{"formula": "amorphous In-Ga-Zn-O (In:Ga:Zn = 4:2:3)", "case": "O atom (bonded to 2 In and 1 Zn; 2.94 Å from the defect) at interstitial H (charge -1; as a hydroxyl; nearest metals In at 2.4 Å, In at 2.5 Å, Ga at 2.9 Å, Ga at 2.9 Å and In at 3.1 Å)", "xc": "HSE06 on r2SCAN geometries", "remark": "such values missed their lab check; a learned potential made the glass; it may ionize in a larger cell; metals trap two of the electrons, and in HSE06 such forms are almost never as stable as charge +1; includes a lasting rearrangement of the glass", "NQCC C_Q for ¹⁷O [MHz]": 5.27}
{"formula": "amorphous InGaZnO4 with a low mass density of 5.24 g cm⁻³", "case": "O atom (bonded to 1 In, 1 Ga and 1 Zn; 3.79 Å from the defect) at interstitial H (charge -1; as H on metal; nearest metals In at 1.8 Å, In at 1.9 Å, Zn at 2.8 Å, Zn at 3.0 Å and Zn at 3.3 Å)", "xc": "r2SCAN meta-GGA", "remark": "such values missed their lab check; a learned potential made the glass; usually not the lowest form at this charge; includes a lasting rearrangement of the glass; the sign means little, as η is near 1", "NQCC C_Q for ¹⁷O [MHz]": -4.68, "quadrupole asymmetry parameter η": 1}